Computed values

Within MS1, Sc6As5Te (C2/m) is found to have a density of states within about 0.4 eV of the Fermi level of 0.211 states/eV per atom.
Within HSE06+D3(BJ), a P_S center (site 6 of 6) in NbSnS3Se (P3m1) (1-in-18 replacement) is found to have a density of states within about 0.4 eV of the Fermi level of 0.267 states/eV per atom.